First-principles data

[ab initio molecular dynamics (r²SCAN, at a learned potential's melting point)] MgAl₄Sb₅ (space group I4̄, no. 82), temperature: melting, phases: both (remark: with its light atoms made heavier): liquid-phase diffusion constant ⟨D⟩ averaged over all atoms at the computed melting point, from DFT-MD = 4.8 10⁻⁵ cm²/s
[r²SCAN+rVV10] VSbP (space group Cm, no. 8): largest atom-resolved magnetic moment = 1.25 μ_B, spontaneous magnetization = 0.00 T, magnitude of the spin polarisation of the Fermi-level density of states = 0.00 %, energy change from FM to the most stable non-FM ordering = -50 meV per magnetic atom
[r²SCAN+rVV10] BaTaNS₂ (space group P4mm, no. 99): heat of formation = -1.56 eV/atom
[DFT-r2SCAN] RbSc3In3(NO2)F20 (space group Pm): cell volume per atom = 13.7 Å^3/atom
[derived from DFT (r²SCAN)] BaV₂O₂F₈ (space group P622, no. 177), start: r²SCAN: E_g (r2SCAN starting point of G0W0) = 3.92 eV
[r²SCAN+rVV10] Ru2Pd3Sb5 (space group P-1): density ρ = 9.69 g/cc, energy relative to competing phases = 23 meV per atom, cohesive energy E_c = 4.41 eV/atom, DOS(E_F) = 0.46 per eV per atom
[r²SCAN+rVV10] ZnSnSe₂ (space group Pnma, no. 62): magnetic moment per atom = 0.00 μB/atom
[DFT-r2SCAN] Sc₄N (space group C2/m, no. 12) (remark: the magnetic order is undecided): magnetic moment per atom = 0.31 μB/atom
[r²SCAN+U] CuFeRh₂O₅ (space group P6̄m2, no. 187): bulk modulus K = 201 GPa
[DFT-r2SCAN] Co₅Ni₂In₁₁ (space group C2, no. 5): density ρ = 8.52 g/cc, energy relative to competing phases = 54 meV per atom, cohesive energy E_c = 3.32 eV/atom, DOS(E_F) = 0.44 per eV per atom
[r²SCAN+rVV10] Cd₂AlAsS₂ (space group R3m, no. 160): cell volume per atom = 24.2 Å^3/atom
[AMSET (on r²SCAN's bands)] Hg₂Cd₃SeS₄ (space group I4̄m2, no. 119): electron mobility (μ_e) of the cell's absorber = 520.9 cm2/V·s, μ_h in the photovoltaic cell = 9.9 cm2/V·s